Calculated properties

r2SCAN+rVV10 predicts that rhombohedral Y₄P₃S (space group R-3m, rhombohedral) has a bulk modulus of 93 GPa.